crystal	case	functional	remark	passivation reaction energy (negative if exothermic) exchanging atoms with N2 molecules and H2 molecules (Fermi level at mid-gap of amorphous In3GaZn2O8) [eV]	passivation reaction energy (negative if exothermic) from NH3, releasing H2 (Fermi level at mid-gap of amorphous In3GaZn2O8) [eV]
O vacancy with extra NH, near the a-Al2O3/a-In3GaZn2O8 interface	0.4 Å into the amorphous In3GaZn2O8 from interface 1	HSE06	one site in one model; a lower structure may be missing; the passivant doesn't stay bonded at the defect; includes a wider rearrangement of the stack; an unsure charge correction; not checked against measurements	0.58	1.69